Ni(UO₂)₂(PO₄)₂·12H₂O (P-1) by r2SCAN+U+rVV10 → spacing between the uppermost valence band and the next one of like spin 0.19 eV, energy offset to the valence-band maximum of the other spin channel 0.21 eV
NiZnGa₂ (Cmcm) by r2SCAN → mean interband ε″ (800–2500 nm) 31
Y₄Rh₂Pd (R-3m) by r2SCAN → stiffness coefficient c11 131 GPa, stiffness coefficient c12 63.9 GPa, stiffness coefficient c13 72.8 GPa, stiffness coefficient c33 113 GPa, stiffness coefficient c44 48.1 GPa, stiffness coefficient c14 18.1 GPa
Sr2PdCuIn4 (Amm2) by r2SCAN → C_abs/V of a small sphere in water (400–700 nm) 18 μm²/μm³, C_abs/V of a small sphere in water (700–1350 nm) 6.2 μm²/μm³
ScCo5 (F-43m) by r2SCAN with spin–orbit coupling → spin contribution to the magnetization 1.26 T
K₂NaP (P6₃/mmc) by r2SCAN+rVV10 → energy above the ground-state hull 0.0 meV atom⁻¹, cohesive energy per atom 2.05 eV per atom, mass per unit volume 1.84 g/cm³
La₂SiO₄(CN₂) (P2₁/c) by r2SCAN → effective mass of holes at 3° to the a-axis 1.2 mₑ, mh* (∥ b) 3.5 mₑ, effective mass of holes at 3° to the ab-plane normal 4.2 mₑ
NbV₃Mo₂ (P4/mmm) by r2SCAN → R(450 nm) 56 %, R(550 nm) 61 %, R(633 nm) 61 %, R(650 nm) 61 %
Rb₃ReBr₂F₆ (C2/m) by r2SCAN → cell volume per atom 29.0 Å³ per atom
Sc₅CS₄ (I4/mmm) by r2SCAN → average Bader volume per Sc atom 10.4 Å³, average Bader volume per C atom 19.9 Å³, average Bader volume per S atom 24.2 Å³
YIrIn (P-62m) by r2SCAN → Y 4d projected DOS at the Fermi level (states/eV per Y atom) 0.64, Ir 5d projected DOS at the Fermi level (states/eV per Ir atom) 0.44, In 5s projected DOS at the Fermi level (states/eV per In atom) 0.042, In 5p projected DOS at the Fermi level (states/eV per In atom) 0.53
Cs3AgCa2Cl9 (P-3m1) by r2SCAN → average spin moment ms per Ag site including the moments it induces 1 μ_B
Y₆TaO₁₂ (R-3) by r2SCAN → stiffness coefficient c11 268 GPa, stiffness coefficient c12 126 GPa, stiffness coefficient c13 99.7 GPa, stiffness coefficient c33 279 GPa, stiffness coefficient c44 80.4 GPa, stiffness coefficient c14 -2.5 GPa
La2RuOsP2O2 (P-4m2) by r2SCAN → mean interband ε″ (800–2500 nm) 3.0
ScZrPd₂Zn₂ (P-3m1) by r2SCAN → Drude plasma energy ħΩ_p 4.21 eV, RMS Fermi velocity 4.22 ×10⁵ m/s, ρλ 13.0 ×10⁻¹⁶ Ω m², lowest plasma frequency ωp 4.01 eV, Drude plasma energy (maximum over directions) 4.31 eV, product of bulk resistivity and mean free path (ρ0λ) along the optimal axis 12.4 ×10⁻¹⁶ Ω m²
V3MnRu4 (Pmmm) by r2SCAN → bulk modulus B0 247 GPa
LiHgN (F-43m) by r2SCAN → formation energy 0.34 eV per atom
Y₅IrS₄ (I4/mmm) by r2SCAN → bulk modulus B0 92 GPa
RhPd₃As₂ (Ibam) by r2SCAN → ε2^inter(0.5 eV) 26, ε2^inter(0.75 eV) 19, ε2^inter(1 eV) 22, ε2^inter(1.25 eV) 25, ε2^inter(1.5 eV) 34, ε2^inter(2 eV) 17
V₄ZnInC₂ (P-6m2) by r2SCAN → product of resistivity and electron mean free path along the least favourable axis 25.8 ×10⁻¹⁶ Ω m²
Ca₃Pd₅In₆ (Pmmn) by r2SCAN → per-atom electron population of the occupied Pd(4d) states 9.4, centroid of the occupied Pd 4d PDOS (EF = 0) -3.05 eV, per-atom electron population of the occupied In(5s) states 1.2, centroid of the occupied In 5s PDOS (EF = 0) -5.76 eV, per-atom electron population of the occupied In(5p) states 2.3, centroid of the occupied In 5p PDOS (EF = 0) -2.71 eV
La12GeSi5 (Immm) by r2SCAN → Si–Si nearest-neighbor distance 2.38 Å, first-neighbor distance r(La–Si) 3.08 Å, first-neighbor distance r(La–Ge) 3.37 Å
Ca₄MnF₁₀ (R-3m) by r2SCAN+U → stiffness coefficient c11 144 GPa, stiffness coefficient c12 63.5 GPa, stiffness coefficient c13 71.8 GPa, stiffness coefficient c33 140 GPa, stiffness coefficient c44 53.7 GPa, stiffness coefficient c14 15.4 GPa
HfTi₂Ru (Immm) by r2SCAN → ε2^inter(3 eV) 16, ε2^inter(5 eV) 12
NH₄LiPO₃F (P2₁/c) by r2SCAN+rVV10 → stiffness coefficient c44 26.2 GPa, stiffness coefficient c55 19.4 GPa, stiffness coefficient c66 17.9 GPa, stiffness coefficient c15 -1.9 GPa, stiffness coefficient c25 -5.8 GPa, stiffness coefficient c35 -1.5 GPa
NiGa₂SnO₆ (R3) by r2SCAN+U → maximum sphere-projected spin moment 1.71 μ_B
SrMg2In (Cmcm) by r2SCAN → Drude plasma energy ħΩ_p 3.52 eV, RMS Fermi velocity 4.90 ×10⁵ m/s, ρλ 20.9 ×10⁻¹⁶ Ω m², lowest plasma frequency ωp 3.02 eV, Drude plasma energy (maximum over directions) 3.94 eV, product of bulk resistivity and mean free path (ρ0λ) along the optimal axis 16.5 ×10⁻¹⁶ Ω m²
Ti₄Ta₂NbMo₂ (P-1) by r2SCAN → stiffness coefficient c45 3.8 GPa, stiffness coefficient c46 7.1 GPa, stiffness coefficient c56 2.7 GPa
Na₁₁Li₅Ba₁₄N₆ (F-43m) by r2SCAN → average Bader volume per Na atom 48.3 Å³, average Bader volume per Li atom 11.5 Å³, average Bader volume per Ba atom 40.3 Å³, average Bader volume per N atom 21.4 Å³
Na₅NpO₄ (C2/m) by r2SCAN+U → net magnetization 0.00 μB/atom
Na₃B₃O₄(OH)₄ (Cc) by r2SCAN → bulk modulus B0 48 GPa
Rb₄AuO (Cmcm) by r2SCAN+rVV10 → first-neighbor distance r(Rb–O) 2.60 Å, first-neighbor distance r(Rb–Au) 3.58 Å